Computed values

a-SiO₂, surface OH number density = 4.1 per nm², etch step (*O)2SiF(OH) + HF(g) → (*O)SiF2(OH) + *OH (HF breaking the Si-O back bond), Si site with initial d(Si–F) = 1.59 Å and d(Si–O) = 1.59, 1.61, 1.63 Å, 1.45 nm² supercell
functional: HSE06-D3(BJ)//r2SCAN+rVV10
remark: r2SCAN+rVV10 missed its lab check on barriers; a higher saddle may lie on the way; one patch of a glass that a learned potential made; one site of one small amorphous model; the reference surface relaxed to a lower form; the surface is metastable, as it has a lower form
energy barrier from the adsorbed state: 1.19 eV
saddle-point energy relative to the separated reactants: 0.53 eV
activation energy of the reverse reaction: 0.81 eV

H-covered Si(001)-2×1 with rebonded SB steps, reaction SnH4(g) + H* → SnH3* + H2(g) (exchange with a surface group; the two bonds swap partners) at a surface Si atom that is rebonded to a step, 4.73 nm² cell
functional: rev-vdW-DF2//r2SCAN+rVV10
remark: not checked against measurements; a lower path may exist
energy barrier measured from the adsorbed state: 2.05 eV
ΔETS with reactants at infinite separation as reference: 1.81 eV
ΔE‡_rev (adsorbed products): 2.33 eV
Ea,overall incl. desorption (largest energy increase from any state to a later one): 2.05 eV